Simulation summary

ωB97M-V//r²SCAN+rVV10 gives the ligand transfer F* + SnCl4 → Cl* + SnFCl3, which hands Cl to a top Zr atom (originally bonded to 5 F and 3 O) on fluorinated monoclinic ZrO2(-111), with 18.0 F per nm² (1.33 nm² cell) (remark: not checked against measurements; the starting site has a lower form; the surface is metastable, as it has a lower form) an energy of the lowest-energy bound state located relative to the separated reactants of -0.73 eV.
r²SCAN+rVV10 gives the ligand transfer F* + AlCl(CH3)2 → CH3* + AlFCl(CH3), which hands CH3 to the added Zn atom (originally bonded to 5 F) on ZnF2(110) plus one ZnF2 unit (1.65 nm² slab cell) (remark: not checked against measurements) an energy of the lowest-energy bound state located relative to the separated reactants of -3.38 eV.
r²SCAN+rVV10 gives the ligand transfer F* + SiI(CH3)3 → I* + SiF(CH3)3, which hands I to a top Zn atom (originally bonded to 4 F and 1 O) on fluorinated ZnO(10-10) in the wurtzite structure, 11.9×10¹⁴ F/cm² (1.34 nm² slab cell) (remark: not checked against measurements; the surface is metastable, as it has a lower form) an energy of the lowest-energy bound state located relative to the separated reactants of -2.16 eV and a ΔEr from the lowest-energy bound state found to the separated products of 0.83 eV.
HSE06-D3(BJ)//r²SCAN+rVV10 predicts that the ligand transfer F* + SiCl2(CH3)2 → Cl* + SiFCl(CH3)2, which hands Cl to a top Ga atom (originally bonded to 5 F) on GaF3(01-12) (5-fold-coordinated site) (2.01 nm² slab cell) (remark: not checked against measurements) has an energy of the lowest-energy bound state located relative to the separated reactants of -1.94 eV.
ωB97M-V//r²SCAN+rVV10 gives the ligand transfer F* + AlCl(CH3)2 → Cl* + AlF(CH3)2, which hands Cl to a top Hf atom (originally bonded to 6 F) on HfF4 (100) surface (1.52 nm² slab cell) (remark: not checked against measurements) an energy of the lowest-energy bound state located relative to the separated reactants of -2.02 eV and a ΔEr from the lowest-energy bound state found to the separated products of 2.02 eV.